Computed values

When a •C≡Si_3 centre near the polar-face 4H-SiC/SiO2 interface (0.8 Å into the 4H-SiC from interface 2, the C face, (000-1), of 4H-SiC against SiO2, total charge -1, reaction: C-H + H in a bond of the channel → bare C + H2) is calculated with HSE (remark: one path at one site in one model; the bonds that change differ from those named; more than one step, with one saddle converged; only one step of a longer route, starting from an intermediate; the bond breaks after this top; this method missed its lab check), the energy barrier from the initial state to the transition state is 3.58 eV and the energy of the transition state relative to the final state is 2.12 eV. When the Cr_Ti defect in anatase titania (total magnetic moment 2 μB for q = +2 and 1 μB for q = +1) is calculated with r²SCAN (remark: the same atoms are lower as another defect; the spin is unsure; such values missed their lab check), the effective vibrational quantum ħΩ at charge +2 along the generalized coordinate Q between charge states +2 and +1 is 35 meV, the Franck–Condon energy EFC in final charge state +1, from the ground-state geometry of initial charge state +2 is 1.05 eV, the Huang–Rhys S of the final charge state +1 after a vertical transition at the geometry of charge state +2 is 20, the effective vibrational quantum ħΩ at charge +1 along the generalized coordinate Q between charge states +2 and +1 is 45 meV and the emission linewidth at 0 K for electron capture by the +2 charge state is 0.58 eV. When the Cl_Se defect in MgZn7Se8 in No. 216 (ordered alloy, 16e Wyckoff site, mixed Zn3Mg1 coordination shell, average bond length 2.47 Å) is calculated with DD-RSH-CAM + a hydrogenic model with r2SCAN's band mass (remark: this method missed its lab check), the ε(+1/0) − Ev is 3.18 eV and the Ec − ε(+1/0) is 0.02 eV. We ran r2SCAN+rVV10 on H2 on the bare GaN(10-10) surface (non-dissociative adsorption, θ = 1.01 nm⁻²) (remark: at best metastable, as a reacted form is lower in r2SCAN+rVV10) and found that its shortest non-bonded adsorbate H to surface Ga distance is 2.34 Å and its largest H-H bond length change upon adsorption is 0.018 Å.